Simulation summary

Compound, Space group, Case, Theory, Remark, Result
gaseous V(SMe)4, -, name: tetrakis(methanethiolato)vanadium, r²SCAN-D4//ωB97X-D3(BJ), not checked against measurements; the double hybrid and the other functionals disagree, vertical ionization energy 7.43 eV; adiabatic ionization energy 7.07 eV
amorphous In-Ga-Zn oxide (In:Ga:Zn = 5:1:6), -, "11 non-hydroxyl O atoms (those within 4 Å of the defect) at interstitial H (charge -1; as a hydroxyl; nearest metals Zn at 2.3 Å, Zn at 2.6 Å, In at 2.7 Å, In at 2.9 Å and In at 2.9 Å)", DFT-r2SCAN, "not checked against measurements; a learned potential made the glass; it may ionize in a larger cell; metals trap two of the electrons, and in HSE06 such forms are almost never as stable as charge +1; includes a lasting rearrangement of the glass; without the cell's charged background, about 0.2 eV higher per unit of positive charge", mean initial-state O 1s binding-energy shift (relative to the same atoms without the defect) 0.00 eV
a-InGaZnO (In:Ga:Zn = 1:4:1), -, "Ga atom (bonded to 4 O; 3.28 Å from the defect) at interstitial H (charge -1; as H on metal; nearest metals Ga at 1.6 Å, Zn at 1.8 Å, Ga at 2.8 Å, Ga at 2.9 Å and Ga at 3.0 Å)", LAK on r²SCAN geometries, such values missed their lab check; a learned potential made the glass; usually not the lowest form at this charge, quadrupole coupling C_Q of ⁷¹Ga 18.7 MHz
HfZrO4, Pc, "Ga on Hf's site next to Ta on Hf's site, polar orthorhombic phase, Hf and Zr in alternate (001) planes, charge +1, spin 1/2, about C1 symmetry, nucleus: O with 1 Ga at 2.02 Å, 1 Zr at 2.35 Å and 1 Hf at 2.37 Å, with the most spin", r²SCAN on HSE06 geometries, "a lower, rearranged state exists; in a test radical the isotropic part was over 25% off the all-electron value", isotropic ¹⁷O hyperfine coupling a -89.4 MHz; axial ¹⁷O hyperfine coupling b (A∥ = a + 2b) -109 MHz
zinc-blende GaP, F-43m, "Mg on Ga's site next to N on P's site, charge -1, C3v symmetry, local vibrational mode: the 2nd highest of 3, mainly a stretch of Mg-N", RPBE at r²SCAN's lattice, -, "harmonic wavenumber (64-site cell, one k-point) 509 cm-1"
"AlN in the flat-layer P6_3/mmc-type hexagonal structure (planarity imposed), with Mg on 16.7% and Zr on 16.7% of cation sites", -, "wz (0001) in-plane lattice, ε∥ = 0%, 1 SQS, Al32Mg8Zr8N48", HSE06 on r²SCAN+rVV10 geometries, this method missed its lab check, calculated band gap (counting any defect levels) 1.66 eV
a-InGaZnO (In:Ga:Zn = 2:1:3), -, "O atom (bonded to 4 In; 3.80 Å from the defect) at an O vacancy holding two H (charge 0; as two H on metals; the missing O was bonded to 3 In and 1 Zn; nearest metals In at 2.0 Å, Zn at 2.3 Å, In at 2.5 Å, In at 2.5 Å and Zn at 2.6 Å)", DFT-r2SCAN, such values missed their lab check; a learned potential made the glass, quadrupole coupling C_Q of ¹⁷O -2.59 MHz; field-gradient asymmetry η 0.43
MgO, Fm-3m, "B on Mg's site next to Sc on Mg's site, in its lowest form at each charge", DFT-HSE06, not checked against measurements, "relaxation volume (charge +1, Fermi level at the valence band top) 5.8 Å³; relaxation volume (charge +1, Fermi level at the conduction band bottom) 16.1 Å³"
a-InGaZnO (In:Ga:Zn = 1:2:1), -, "Zn atom (bonded to 4 O; 3.93 Å from the defect) at an O vacancy holding one H (charge -1; as H on metal; the missing O was bonded to 2 In and 1 Ga; nearest metals Zn at 1.6 Å, Ga at 1.7 Å, In at 2.3 Å, In at 2.5 Å and In at 3.7 Å)", DFT-r2SCAN, "not checked against measurements; a learned potential made the glass; metals trap two of the electrons, and in HSE06 such forms are almost never as stable as charge +1; without the cell's charged background, about 0.2 eV higher per unit of positive charge; with the core hole its sign may differ", initial-state Zn 1s binding-energy shift (relative to its element's mean in the defect-free film) -0.18 eV; initial-state Zn 1s binding-energy shift (relative to the same atom without the defect) -0.01 eV
bare RuAl(110), -, "O atom (bonded to H and C, and to Ru of the surface) of intact adsorbed phenol, coverage 1.00 per nm²", PBEsol ΔSCF on r²SCAN+rVV10 geometries, not checked against measurements, "core-level O 1s binding-energy shift (relative to O bonded to H and C in gaseous phenol, after adding the adsorbate-free surface's work function) -1.12 eV"
LaF3(0001), -, "ligand transfer F* + Al(CH3)3 → CH3* + AlF(CH3)2, which hands CH3 to a top La atom (originally bonded to 9 F; already with 2 CH3 in place of as many F), 1.33 nm² cell", transition-state theory on ωB97M-V//r²SCAN+rVV10, r2SCAN+rVV10 missed its lab check on barriers; a higher saddle may lie on the way; the barrier may be largely the molecule's release from another site; the products lie above the transition state, "log10 of the rate of crossing the barrier in s⁻¹ (from the gas at 1 Torr, per free site, 350 °C) -3.6; log10 of the rate constant of crossing the barrier in s⁻¹ (from the adsorbed state, 150 °C) -9.1; log10 of the rate constant of crossing the barrier in s⁻¹ (from the adsorbed state, 250 °C) -5.1; log10 of the rate constant of crossing the barrier in s⁻¹ (from the adsorbed state, 350 °C) -2.3"
clean (10-10) facet of AlN, -, "ordered monolayer of the amine C18H39N (R-NH2 → RNH2*, R = octadecyl), 2.59 molecules/nm², 2 per cell", rev-vdW-DF2, "this kind of calculation missed its lab check; such changes were mostly too negative; protons moved, so the layer isn't quite the equation's product", "change in work function on coating (the step in the vacuum level, with no band bending) -0.92 eV"